Calculated properties

Q: What does PBEsol give for Sr2Pb4TeSe5 (C2/m, No. 12)?
A: The E_f is -1.00 eV atom⁻¹.

Q: What does HSE06 give for Ga on the Ti site in pyrochlore Lu2Ti2O7 (Fd-3m, No. 227) (1 in 8) (remark: doubtful: the cell isn't fully relaxed)?
A: The calculated largest energy gap near the Fermi level is 4.088 eV, the calculated energy of the lowest unoccupied state relative to the highest occupied state is 0.000 eV, the M_tot per cell is 1 Bohr magnetons and the maximum spin magnetic moment on a single atom is 0.104 Bohr magnetons.

Q: What does r2SCAN give for a (100) slab of ordered GaP0.2As0.8 (I-4m2, No. 119) (6.0 Å film)?
A: The EA is 4.79 eV.

Task: estimate the r2SCAN result for a thin (110)-oriented layer of CoV (about 10 Å thick, with Cu for the outermost Co).
Answer: electronic DOS in a window of about ±0.2 eV centered on the Fermi energy 0.665 states/eV per atom, spin polarisation in the vicinity of the Fermi level 51.99 % and maximum spin magnetic moment on a single atom 1.799 Bohr magnetons

Q: What does HSE06@PBE give for a (100) slab of NaMgSb (P4/nmm, No. 129) (11.5 Å film)?
A: The EA is 3.07 eV.

Task: estimate the r2SCAN result for a neutral Y vacancy defect in Y4PdGa12 (Im-3m, No. 229) (34-atom cell).
Answer: mean radial shift ⟨Δr⟩ of the defect's first neighbours (negative if inward) -0.143 Å and maximum atomic displacement in the host lattice 0.156 Å

Task: estimate the r2SCAN result for Si substituting for C in Ni3ZnC (Pm-3m) (1 in 8).
Answer: substitution energy 0.61 eV

Q: What does r2SCAN give for a (010) slab of HgZn3SSe3 (Cm, No. 8) (8.0 Å film)?
A: The E_surf is 0.34 J/m2.

Q: What does optPBE-vdW give for a (001) slab of IrPt8 (I4/mmm, No. 139) (7.8 Å film)?
A: The calculated bandgap energy is 0.00 eV.

Task: estimate the HSE12s result for a (11-20) slab of RbAmO2F2 (R-3m, No. 166) (4.2 Å film).
Answer: magnetic moment 0.67 μ_B/atom

Q: What does PBEsol give for half-Heusler HfRhAs?
A: The C44 is 73.34 GPa, the ν_VRH is 0.339, the polycrystalline longitudinal elastic wave velocity vl is 4.766 km/s, the polycrystalline shear wave velocity is 2.354 km/s and the θD from elastic constants is 299.6 K.

Task: estimate the r2SCAN result for a (100) slab of CoTeO3 (Pnma, No. 62) (12.0 Å film) (remark: not the ground state).
Answer: E_surf 0.56 J/m2